DFT results

- H adatom on CH3O-precovered, Si-terminated NbSi2(10-12) (7.8 CH3O per nm²), in-plane cell area 1.53 nm²: rev-vdW-DF2 (remark: this method missed its lab check on clean surfaces; the surface itself rearranges) formation energy (against H2(g)) -0.13 eV, change in adsorption energy from the clean surface (positive if weaker) 0.33 eV
- low-density amorphous InGaZnO4 (mass density 5.24 g/cm³) containing an F_i defect, site where it relaxes to a fluoride ion in the -1 charge state, F coordinated to Zn (2.05 Å) and In (2.19 Å), Fermi level at the CBM, relative to ½F2: HISS (remark: a learned potential made the glass; not checked against measurements; one site in one model) formation energy (charge -1) -3.68 eV
- atomic H adsorbed on Al-terminated θ-CuAl2(001) precovered with 8.2 N per nm², in-plane cell area 1.46 nm²: RPBE//rev-vdW-DF2 (remark: the same calculation in rev-vdW-DF2 missed its lab check on clean surfaces; the surface itself rearranges; the layer rearranges into a lower form than its reference; the search may have missed a lower arrangement of the layer; may include a further rebuilding of the surface) formation energy (against H2(g)) -0.04 eV, change in adsorption energy from the clean surface (positive if weaker) -0.01 eV
- H_i point defect near the interface of a-La2O3 on a-SiO2, z = 4.2 Å into a-SiO2 (z = 0 at interface 1), nearest bonded atoms 1 O at q = +1 and 1 Si at q = -1, εF = ε_VBM of a-La2O3, μ set by molecular H2: r2SCAN (remark: one site in one model; not checked against measurements) formation energy (charge 0) 2.28 eV
- SiC(CH3)(CHC(CH3)(O))(O)/Rh(100): RPBE//rev-vdW-DF2 (remark: the same calculation in rev-vdW-DF2 missed its lab check) formation energy (against CH4(g), H2O(g), SiH4(g) and H2(g)) 5.88 eV
- CHC on N-precovered Ir(111) (5.8 N/nm²), in-plane cell area 1.03 nm²: rev-vdW-DF2 (remark: this method missed its lab check on clean surfaces; the layer rearranges into a higher form than its reference, and a lower one may exist) formation energy (against CH4(g) and H2(g)) 3.54 eV, change in adsorption energy from the clean surface (positive if weaker) 1.03 eV
- silicon monovacancy near the interface of HfSiO4 with the (001) face of silicon, HfSiO4 on the upper Si(001) face, interface 1, 8.6 Å into the Si, site with 4 Si bonds, EF = E_VBM(Si), μ from Si: HISS (remark: one site in one model; not checked against measurements) formation energy (charge +1) 4.20 eV, formation energy (charge 0) 4.69 eV, formation energy (charge -2) 6.92 eV
- fluorine interstitial defect in a-In-Ga-O, In/Ga = 1/5, site where it relaxes to a fluoride ion in charge state -1, F coordinated to two Ga atoms at 2.08 and 2.09 Å, EF at the CBM, relative to ½F2: DD-PBE0 (remark: a learned potential made the glass; not checked against measurements; one site in one model; includes a lasting rearrangement of the glass) formation energy (charge -1) -3.98 eV
- AlH(CH3)/IrAl(110) adsorption system (Al/Ir-terminated, 2.9 CH2CHCH2/nm² preadsorbed), in-plane cell area 1.02 nm²: RPBE//rev-vdW-DF2 (remark: the same calculation in rev-vdW-DF2 missed its lab check on clean surfaces; a bond is so stretched that an adsorbate may be little more than its pieces) formation energy (against Al(s) and CH4(g)) -1.06 eV, change in adsorption energy from the clean surface (positive if weaker) 0.37 eV
- NH adsorbed on Al/Cu-terminated η2-CuAl(001) (axes b < c < a): rev-vdW-DF2 (remark: this method missed its lab check) formation energy (against NH3(g) and H2(g)) -0.33 eV
- Na interstitial near the SiO2/Si3N4 interface, 4.4 Å into the amorphous Si3N4 from interface 2, bonded to 4 N at charge +1, bonded to 4 N at charge -1, Fermi level at the VBM of amorphous Si3N4, against bcc Na: HSE06 (remark: one site in one model; a hybrid's energy for a metal is a doubtful reference; not checked against measurements) formation energy (charge +1) -2.72 eV, formation energy (charge 0) 0.14 eV, formation energy (charge -1) 1.77 eV
- CH2CNCCH2 on Co/Si-terminated CoSi2(110): RPBE//rev-vdW-DF2 (remark: the same calculation in rev-vdW-DF2 missed its lab check) formation energy (against CH4(g), NH3(g) and H2(g)) 6.25 eV
- CH3N(CH)CH2 adsorbed on Al-terminated NiAl(100): optB88-vdW//rev-vdW-DF2 (remark: the same calculation in rev-vdW-DF2 missed its lab check) formation energy (against CH4(g), NH3(g) and H2(g)) 1.45 eV
- atomic Ti adsorbed on Al-terminated γ-TiAl(110) precovered with 17.5 Al per nm², 1.37 nm² cell: RPBE//rev-vdW-DF2 (remark: the same calculation in rev-vdW-DF2 missed its lab check on clean surfaces) formation energy (against Ti(s)) 0.78 eV, change in adsorption energy from the clean surface (positive if weaker) 0.32 eV
- Al(CH3)2Cl2(ads) on Ni2Al3(10-11) with Al termination: optB88-vdW//rev-vdW-DF2 (remark: the same calculation in rev-vdW-DF2 missed its lab check) formation energy (against Al(s), CH4(g), HCl(g) and H2(g)) -3.71 eV
- H_i in a-In-Ga-Sn-O (In:Ga:Sn = 1:1:1), site average, EF at the conduction-band edge, referenced to ½H2: HSE06 (remark: a learned potential made the glass; not checked against measurements) formation energy (charge +1) -1.06 eV, formation energy (charge -1, counting only the hydride at -1) 1.40 eV